PBEsol run on Pd2AuTe6 (space group P-31m, #162), P-31m configuration, 67% heteroatomic pairs finished: V/N = 24.4 Å³ per atom
rev-vdW-DF2 run on NbSn2S2Se4 (space group P3m1, #156), (0001) plane strained biaxially by -1.2% finished: V/N = 22.6 Å³ per atom
Stillinger-Weber (force field) run on ordered ZnS0.25Te0.75 (space group R3m, #160) finished: V/N = 26.1 Å³ per atom
MACE-MPA-0 (machine-learned potential) run on Sr3LaSe4 (space group Cmmm, #65) finished: V/N = 30.2 Å³ per atom